compound; case; theory; remark; diffusion barrier for 10 Å of travel starting at the global-minimum site [eV]
an extra Co atom in amorphous La2Hf2O7; charge 0, mean over cells; PBEsol on r²SCAN geometries; "not checked against measurements; a learned potential made the glass"; 1.25